Calculated properties

PBEsol on HSE06 geometries predicts that a Si–Bi defect pair (Si_i–Bi_Si) in diamond cubic Si (charge 0, spin 1/2, about Cs symmetry, nucleus: Si with 4 Si at 2.29 to 2.36 Å, 3.69 Å from the atom with the most spin, mean of 2 alike) (remark: the isotropic part lacks core polarization) has an A_iso(²⁹Si) of -33.6 MHz and a ²⁹Si anisotropic hyperfine parameter b (with A∥ = a + 2b) of -1.46 MHz.